Computed values

r2SCAN gives Al₈P₅Sb₃ [Amm2] a polycrystalline P-wave velocity of 6.360 km/s, a shear sound speed (polycrystalline) of 3.623 km/s and a ΘD (elastic) of 418.1 K.